Calculated properties

## corundum Al₂O₃, Brᵢ diffusion, q=+1
HSE06 results
3D migration barrier: 1.61 eV

## La2O3 (P-3m1), Ni migration by the interstitial mechanism, hexagonal, charge 0
r2SCAN results
E_mig within the (0 0 1) plane: 0.67 eV
Em (3D, upper bound): 0.98 eV

## Cu7Ag (Fm-3m), Cu migration by the vacancy mechanism, path: the easiest
r2SCAN on a learned potential's paths results
migration energy ΔEm: 0.71 eV

## 3C-SiC, Coᵢ diffusion, q=+1, unpaired electrons: 2
CCSD(T) embedded in RPA+ results
remark: The region's orbitals weren't clearly set apart from the rest in both structures, so the two regions may not be alike; The program warned of embedding_open_shell_cut; this method missed its lab check
3D migration barrier: 2.51 eV

## Si (Fd-3m), Co migration by the interstitial mechanism, diamond-cubic, charge +1, unpaired electrons: 2
HSE06 results
3D migration barrier: 0.69 eV

## wurtzite ZnO, O-vacancy-assisted migration of O-site F, q=+1
RPA+ on r2SCAN's orbitals results
remark: this method missed its lab check
E_mig (within the (0 0 1) plane): 2.59 eV

## HfO2 (Pca21), S migration by the vacancy mechanism, polar orthorhombic, on O's site, paired with a vacancy of O, charge 0
HSE06 results
remark: At the highest saddle the closed shell isn't the lowest electronic state
Em along [1 0 0]: 2.83 eV
highest transition-state energy among solute hops: 1.87 eV

## zincblende ZnTe, Gaᵢ diffusion, q=+1
RPA+ on r2SCAN's orbitals results
remark: this method missed its lab check
3D migration barrier: 1.18 eV

## β-Ga₂O₃, Ga vacancy migration, q=-3
CCSD(T) embedded in RPA+ results
remark: In 90 sites r2SCAN's value is 1.57 eV, so it may not be converged with the cell's size; r2SCAN's value in the smaller cell, where this and the later corrections are taken, differs from the larger cell's by 0.43 eV; not checked against measurements
migration barrier for a nearest-neighbor hop of 3.04 Å: 1.18 eV

## zincblende AlAs, Znᵢ diffusion, q=0
HSE06 results
3D migration barrier: 0.97 eV

## zincblende BAs, Siᵢ diffusion, q=+2
CCSD(T) embedded in RPA+ results
remark: In r2SCAN a form with the displaced host atom further from the guest, or the host further rearranged, lies up to 0.8 eV below the lowest compact form; The region's orbitals weren't clearly set apart from the rest in both structures, so the two regions may not be alike; The program warned of embedding_orbital_count_uncertain; this method missed its lab check
3D migration barrier: 1.55 eV

## CaF2 (Fm-3m), Ca migration by the interstitial mechanism, charge: 2, path: the easiest
r2SCAN on a learned potential's paths results
migration energy ΔEm: 2.46 eV

## WSe2 (P63/mmc), P migration by the interstitial mechanism, bulk 2H, charge +1
r2SCAN results
remark: r2SCAN's barrier changed by +0.12 eV from the smaller supercell to the larger, so it may not be converged in the cell's size; At the lowest form or the saddle a carrier is only weakly bound, and spreads over much of the supercell
E_mig within the (0 0 1) plane: 1.58 eV
Em (3D, upper bound): 2.11 eV

## diamond-cubic C, Arᵢ diffusion, q=0
RPA+ on HSE06's orbitals results
remark: At the highest saddle the closed shell isn't the lowest electronic state; r2SCAN's value in the smaller cell, where this and the later corrections are taken, differs from the larger cell's by 0.23 eV
3D migration barrier: 2.75 eV

## BN (P63/mmc), Li migration by the interstitial mechanism, hexagonal, charge +1
HSE06 results
E_mig within the (0 0 1) plane: 0.48 eV

## GeO2, W migration by the interstitial mechanism, α-quartz, charge +2
HSE06 results
remark: r2SCAN's barrier changed by +0.51 eV from the smaller supercell to the larger, so it may not be converged in the cell's size; In r2SCAN a form with the displaced host atom further from the guest, or the host further rearranged, lies up to 0.1 eV below the lowest compact form; this method missed its lab check
Em along [0 0 1]: 1.62 eV